First-principles data

| formula | space group | system | method | remark | result |
|---|---|---|---|---|---|
| rutile-structured TiO2 with Ti-site co-substitution of 2 Al and 1 Mo per 16-f.u. supercell | - | lowest-energy arrangement identified, zero stress, space group Cm (No. 8), axes of the ideal rutile cell with a ≤ b | PBEsol | the same calculation in r2SCAN+rVV10 missed its lab check; functionals disagree on whether it's polar; the cell is polar, so this may be a frozen ferroelectric's response; undoped rutile TiO2 comes out much too soft | frequency of the soft mode polarized along a 80 1/cm; frequency of the soft mode polarized along b 80 1/cm; soft TO mode frequency for E ∥ c 66 1/cm; Δε_soft/ε_ion along a 0.13; fraction of the b-axis ionic permittivity due to the soft mode 0.13; ratio of the soft-mode dielectric strength to the ionic permittivity along c 0.45 |
| Mo(110)–monoclinic HfO2(010)–Mo(110) junction with O added at an areal density of 5.6 nm⁻² | - | O atom (bonded to 2 Hf at 2.10 to 2.11 Å and 2 Mo at 2.12 to 2.18 Å; 2.6 Å from the defect's centre; 1.7 Å into the monoclinic HfO2(010) from the electrode's outer plane) at interstitial O (1.5 Å outside the electrode's outer plane) in a stack | PBEsol ΔSCF on r2SCAN geometries | atoms' shifts narrowly missed their lab check; one small model of the interface; the oxide's binding energies are probably too high | O 1s core-electron binding energy (CEBE) from the Fermi level, with one-line calibration to experiment 530.84 eV |
| SrF2 | Fm-3m | cleavage on the (211) plane, fluorite structure, cleaved between atomic layers 1.18 Å apart, both surfaces terminated by Sr and F | r2SCAN | - | decohesion energy without relaxation at a separation of 1.05 Å beyond the equilibrium interplanar spacing 1.031 J m-2; decohesion energy without relaxation at a separation of 1.4 Å beyond the equilibrium interplanar spacing 1.367 J m-2; decohesion energy without relaxation at a separation of 1.9 Å beyond the equilibrium interplanar spacing 1.723 J m-2; decohesion energy without relaxation at a separation of 2.6 Å beyond the equilibrium interplanar spacing 2.030 J m-2; decohesion energy without relaxation at a separation of 3.6 Å beyond the equilibrium interplanar spacing 2.243 J m-2; unrelaxed cleavage energy at full separation 2.425 J m-2 |
| bare Ir(111) | - | reaction SiMe3(NMe2) → SiMe3* + NMe2* (dissociative adsorption), 1.02 nm² cell | rev-vdW-DF2//r2SCAN+rVV10 | not checked against measurements; a structure isn't fully relaxed | adsorption energy of the reactant before it reacts (negative values mean binding) -1.08 eV; energy of reaction, from isolated reactants to product -0.96 eV |